Calculated properties

At the DFT-r2SCAN level, CuCd₂GaTe₄ (I4̄) (carriers: holes, per-atom: 0.1) shows a superconducting temperature with 0.1 holes per atom in r2SCAN of 0.0 K, a superconducting temperature by anisotropic theory with 0.1 holes per atom in r2SCAN of 0.0 K, an electron-phonon coupling λ with 0.1 holes per atom in r2SCAN of 0.24 and a logarithmic mean energy of the phonons that couple with 0.1 holes per atom in r2SCAN of 7.2 meV.